[r²SCAN] Ti2Pd3Au (space group P4mm): states at the Fermi level per eV per atom of its element (Ti 3d) = 0.56, states at the Fermi level per eV per atom of its element (Pd 4d) = 0.094, states at the Fermi level per eV per atom of its element (Au 5d) = 0.036
[r2SCAN+rVV10] C15H12BrFN2O4 (space group P1): hole mass (at 20° from [011]) = 12 m_e, hole mass (at 25° from the normal to the bc plane) = 19 m_e
[r²SCAN] Au2AgSn (space group Pmmn): interband ε2 (3 eV) = 10, interband ε2 (5 eV) = 4.5
[r2SCAN+rVV10] Pr3OsI3 (space group P21/m): mean Bader basin volume (Pr) = 23.1 Å³, mean Bader basin volume (Os) = 34.9 Å³, mean Bader basin volume (I) = 47.8 Å³